DFT results

## ordered AuInSe<sub>1.5</sub>S<sub>0.5</sub> (space group C2)
r²SCAN+rVV10 and r²SCAN results
remark: signs depend on the cell's orientation
e<sub>14</sub>: 0.11 C/m2
e<sub>16</sub>: 0.18 C/m2
e<sub>21</sub>: 0.03 C/m2
e<sub>22</sub>: -0.04 C/m2
e<sub>23</sub>: -0.15 C/m2
e<sub>25</sub>: 0.03 C/m2

## ZnBeS<sub>2</sub> (zinc beryllium sulfide) (space group Pmc2<sub>1</sub>)
DFT-r2SCAN results
remark: signs depend on the cell's orientation
e<sub>15</sub>: -0.02 C/m2
e<sub>24</sub>: -0.04 C/m2
e<sub>31</sub>: -0.06 C/m2
e<sub>32</sub>: -0.06 C/m2
e<sub>33</sub>: -0.01 C/m2

## Zn2GeSiN4 (space group I-42m)
DFT-r2SCAN results
remark: signs depend on the cell's orientation
e<sub>14</sub>: -0.33 C/m2
e<sub>36</sub>: -0.32 C/m2

## Yb4OCl6 (space group P63mc)
DFT-r2SCAN results
remark: signs depend on the cell's orientation
e<sub>15</sub>: 0.04 C/m2
e<sub>31</sub>: 0.04 C/m2
e<sub>33</sub>: -0.11 C/m2

## AlGaZnTe<sub>3</sub>Se (space group P1)
r²SCAN+rVV10 and r²SCAN results
remark: signs depend on the cell's orientation
e<sub>21</sub>: 0.00 C/m2
e<sub>22</sub>: 0.03 C/m2
e<sub>23</sub>: 0.02 C/m2
e<sub>24</sub>: 0.00 C/m2
e<sub>25</sub>: -0.05 C/m2
e<sub>26</sub>: -0.01 C/m2

## AlAs<sub>3</sub>O<sub>9</sub> (space group Cc)
DFT-r2SCAN results
remark: signs depend on the cell's orientation
e<sub>31</sub>: -0.02 C/m2
e<sub>32</sub>: -0.15 C/m2
e<sub>33</sub>: 0.03 C/m2
e<sub>35</sub>: 0.08 C/m2

## AgZnInTe<sub>3</sub> (silver zinc indium telluride) (space group Cm)
r²SCAN+rVV10 and r²SCAN results
remark: signs depend on the cell's orientation
e<sub>11</sub>: 0.08 C/m2
e<sub>12</sub>: 0.01 C/m2
e<sub>13</sub>: -0.03 C/m2
e<sub>15</sub>: -0.02 C/m2
e<sub>24</sub>: -0.01 C/m2
e<sub>26</sub>: 0.01 C/m2

## ordered Hg<sub>0.25</sub>Cd<sub>0.75</sub>Se (space group Pmn2<sub>1</sub>)
r²SCAN+rVV10 and r²SCAN results
remark: signs depend on the cell's orientation
e<sub>15</sub>: 0.17 C/m2
e<sub>24</sub>: 0.16 C/m2
e<sub>31</sub>: 0.21 C/m2
e<sub>32</sub>: 0.21 C/m2
e<sub>33</sub>: -0.33 C/m2

## CsIO<sub>3</sub> (space group Pmn2<sub>1</sub>)
DFT-r2SCAN results
remark: signs depend on the cell's orientation
e<sub>15</sub>: -0.48 C/m2
e<sub>24</sub>: -0.14 C/m2
e<sub>31</sub>: -0.38 C/m2
e<sub>32</sub>: -0.03 C/m2
e<sub>33</sub>: -0.65 C/m2

## natrolite (Na<sub>2</sub>Al<sub>2</sub>Si<sub>3</sub>O<sub>10</sub>·2H<sub>2</sub>O)
DFT-r2SCAN results
remark: signs depend on the cell's orientation
e<sub>15</sub>: 0.26 C/m2
e<sub>24</sub>: -0.13 C/m2
e<sub>31</sub>: 0.19 C/m2
e<sub>32</sub>: -0.15 C/m2
e<sub>33</sub>: -0.03 C/m2

## ordered Sr<sub>0.5</sub>Ca<sub>0.5</sub>AlSiN<sub>3</sub> (space group P1)
DFT-r2SCAN results
remark: signs depend on the cell's orientation
e<sub>21</sub>: 0.10 C/m2
e<sub>22</sub>: -0.17 C/m2
e<sub>23</sub>: -0.37 C/m2
e<sub>24</sub>: 0.02 C/m2
e<sub>25</sub>: 0.23 C/m2
e<sub>26</sub>: -0.42 C/m2

## wurtz-stannite CdAg<sub>2</sub>GeS<sub>4</sub>
DFT-r2SCAN results
remark: signs depend on the cell's orientation
e<sub>15</sub>: -0.17 C/m2
e<sub>24</sub>: -0.21 C/m2
e<sub>31</sub>: -0.16 C/m2
e<sub>32</sub>: -0.25 C/m2
e<sub>33</sub>: 0.44 C/m2

## BeCN<sub>2</sub> (space group I-4m2)
DFT-r2SCAN results
remark: signs depend on the cell's orientation
e<sub>15</sub>: -0.06 C/m2
e<sub>31</sub>: 0.45 C/m2

## RbVP2S7 (space group C2)
r²SCAN+rVV10 and HSE06 results
remark: signs depend on the cell's orientation
e<sub>34</sub>: 0.06 C/m2
e<sub>36</sub>: -0.01 C/m2

## BaGe<sub>6</sub>N<sub>8</sub> (space group Imm2)
DFT-r2SCAN results
remark: signs depend on the cell's orientation
e<sub>15</sub>: -0.29 C/m2
e<sub>24</sub>: 0.29 C/m2
e<sub>31</sub>: -0.68 C/m2
e<sub>32</sub>: 0.12 C/m2
e<sub>33</sub>: -0.72 C/m2

## BiGaTe (bismuth gallium telluride) (space group Cm)
r²SCAN+rVV10 and r²SCAN results
remark: signs depend on the cell's orientation
e<sub>31</sub>: 0.08 C/m2
e<sub>32</sub>: 0.09 C/m2
e<sub>33</sub>: 0.06 C/m2
e<sub>35</sub>: 0.13 C/m2